According to r2SCAN0, molybdenum at the vanadium position (Mo_V) in cubic vanadium indium fluoride VInF3 [No. 221] (1 of 6 replaced) has a calculated HOMO-LUMO energy gap ΔEHL of 0.000 eV.
At the DFT (PBEsol) level, monoclinic scandium aluminum nitride Sc6AlN7 [No. 12] shows a calculated HOMO-LUMO energy gap ΔEHL of 0.076 eV.
At the r2SCANh level, monoclinic Cu2F2H3KO8P2 [No. 12] shows a calculated HOMO-LUMO energy gap ΔEHL of 2.873 eV and a largest local magnetic moment (spin contribution) of 0.784 μB.
At the DFT (r2SCAN) level, Ge substituting for Al (site 3 of 4) in InGaAl4Sb6 [P1] (1 in 8) shows a calculated HOMO-LUMO energy gap ΔEHL of 0.000 eV.
At the r2SCAN+rVV10 level, a neutral silicon-on-tin antisite defect (SiSn) in trigonal ordered Sn0.0625Ge0.875Si0.0625 [No. 156] (64-atom simulation cell) shows a calculated HOMO-LUMO energy gap ΔEHL of 0.016 eV.
At the hybrid DFT (HSE06) level, neutral oxygen in an interstitial position (O_i) in trigonal intermetallic Ba5Sr2Au2 [No. 164] (36-atom simulation cell) (remark: doubtful: the moment doesn't fit the electron count, so bands are partly filled on this k-mesh) shows a calculated HOMO-LUMO energy gap ΔEHL of 0.000 eV, a total magnetic moment per cell of 1 μB and a largest local magnetic moment (spin contribution) of 0.102 μB.
At the hybrid DFT (HSE06) level, a neutral O vacancy (site 2 of 4) in InCu3Ga4O8 [Pmm2] (32-atom cell) (remark: doubtful: the moment doesn't fit the electron count, so bands are partly filled on this k-mesh) shows a calculated HOMO-LUMO energy gap ΔEHL of 0.000 eV, a total magnetic moment per cell of 1 μB and a largest local magnetic moment (spin contribution) of 0.088 μB.
According to rVV10, triclinic ordered GaTe0.5Se0.375S0.125 [No. 1] has a calculated HOMO-LUMO energy gap ΔEHL of 0.088 eV.
According to LAK, N substituting for C (site 6 of 7) in Ti2Si5C7 [R3m] (14.3% N) has a calculated HOMO-LUMO energy gap ΔEHL of 0.000 eV.
According to vdW-DF3-opt1, a neutral arsenic vacancy defect (VAs) (next to 4 Al) in trigonal Al4As3Ga2Sb3 [No. 156] (48-atom simulation cell) has a calculated HOMO-LUMO energy gap ΔEHL of 0.000 eV.
According to SG4, Li substituting for Au in SrAu4Sn [F-43m] (1 in 16) has a calculated HOMO-LUMO energy gap ΔEHL of 0.000 eV.
At the DFT (LDA) level, thallium at the cadmium position (TlCd) in orthorhombic cadmium tin oxide Cd2SnO4 [No. 55] (1 of 8 replaced) shows a calculated HOMO-LUMO energy gap ΔEHL of 0.000 eV.
At the r2SCAN0 level, a neutral H interstitial in MgZn6Se7 [R3m] (42-atom cell) shows a calculated HOMO-LUMO energy gap ΔEHL of 0.000 eV.
At the DFT (LDA) level, monoclinic indium gallium aluminum arsenide InGa3Al3As7 [No. 8] shows a calculated HOMO-LUMO energy gap ΔEHL of 0.115 eV.
According to mBEEF, bismuth at the germanium position (BiGe) (site 8 of 8) in triclinic ordered Sn0.25Si0.25Ge0.5 [No. 1] (1 of 16 replaced) has a calculated HOMO-LUMO energy gap ΔEHL of 0.000 eV.
At the DFT (PBEsol) level, a neutral I-on-Br antisite in Rb2PdI2Br4 [I4/mmm] (36-atom cell) shows a calculated HOMO-LUMO energy gap ΔEHL of 0.138 eV.
According to HISS, a neutral lithium vacancy defect (VLi) (site 2 of 3) in monoclinic lithium copper oxide Li5CuO4 [No. 12] (40-atom simulation cell) (remark: doubtful: the k-points may have missed a band edge, or a crossing of bands) has a calculated HOMO-LUMO energy gap ΔEHL of 0.098 eV.
According to DFT (r2SCAN), tetragonal ordered HgSe0.2Te0.8 [No. 82] has a calculated HOMO-LUMO energy gap ΔEHL of 0.000 eV.
According to HSEsol, a neutral oxygen vacancy defect (VO) (2-fold site) in a sheet of CuO4S (24-atom simulation cell) has a calculated HOMO-LUMO energy gap ΔEHL of 2.627 eV, a total magnetic moment per cell of 4 μB and a largest local magnetic moment (spin contribution) of 0.744 μB.
At the HISS level, neutral copper in an interstitial position (Cu_i) in cubic radium lanthanum osmium oxide Ra2LaOsO6 [No. 225] (30-atom simulation cell) (remark: not the ground state) shows a calculated HOMO-LUMO energy gap ΔEHL of 0.000 eV, a total magnetic moment per cell of 8 μB and a largest local magnetic moment (spin contribution) of 1.729 μB.
At the hybrid DFT (HSE06) level, an isolated sheet of F2ORe (remark: doubtful: the k-points may have missed a band edge, or a crossing of bands) shows a calculated HOMO-LUMO energy gap ΔEHL of 0.050 eV.
At the DFT (r2SCAN) level, tantalum at the cadmium position (TaCd) in NaCl-type CdSe (1 of 27 replaced) shows a calculated HOMO-LUMO energy gap ΔEHL of 0.000 eV.
At the GAM level, a neutral P vacancy (site 2 of 3) in GaAlPSb [Pm] (24-atom cell) shows a calculated HOMO-LUMO energy gap ΔEHL of 0.000 eV.
At the r2SCAN+D3(BJ) level, chlorine at the sulfur position (ClS) (site 2 of 2) in trigonal S2Se8Sn4Ti [No. 156] (1 of 6 replaced) shows a calculated HOMO-LUMO energy gap ΔEHL of 0.000 eV.
At the DFT (r2SCAN) level, monoclinic ordered Cd0.4Hg0.6Se0.4Te0.6 [No. 8] shows a calculated HOMO-LUMO energy gap ΔEHL of 0.000 eV.
According to DFT (r2SCAN), a neutral selenium-on-carbon antisite defect (SeC) in a sheet of CSe3Ta3 (28-atom simulation cell) has a calculated HOMO-LUMO energy gap ΔEHL of 0.000 eV.
According to DFT (PBEsol), iron at the aluminum position (FeAl) (next to 4 P) in monoclinic Al2In3NP4 [No. 8] (1 of 6 replaced) (remark: doubtful: the moment doesn't fit the electron count, so bands are partly filled on this k-mesh) has a calculated HOMO-LUMO energy gap ΔEHL of 0.000 eV.
According to hybrid DFT (HSE06), tungsten at the tin position (WSn) in rock-salt SnTe (1 of 16 replaced) (remark: doubtful: the moment doesn't fit the electron count, so bands are partly filled on this k-mesh) has a calculated HOMO-LUMO energy gap ΔEHL of 0.000 eV, a total magnetic moment per cell of 3.75 μB and a largest local magnetic moment (spin contribution) of 2.613 μB.
According to DFT (PBEsol), a neutral As vacancy (site 1 of 2) in In3PAs2 [P21] (24-atom cell) has a calculated HOMO-LUMO energy gap ΔEHL of 0.000 eV.
According to hybrid DFT (HSE06), a neutral tin vacancy defect (VSn) in a sheet of copper tin chloride Cu2SnCl6 (36-atom simulation cell) has a calculated HOMO-LUMO energy gap ΔEHL of 0.269 eV, a total magnetic moment per cell of 4 μB and a largest local magnetic moment (spin contribution) of 0.521 μB.
According to DFT (PBEsol), tin at the indium position (SnIn) (next to 3 P and 1 Sb) in monoclinic GaIn2P2Sb [No. 8] (1 of 12 replaced) has a calculated HOMO-LUMO energy gap ΔEHL of 0.000 eV.
At the hybrid DFT (HSE06) level, silicon at the carbon position (SiC) in rhombohedral CSScY [No. 160] (1 of 13 replaced) shows a calculated HOMO-LUMO energy gap ΔEHL of 0.174 eV.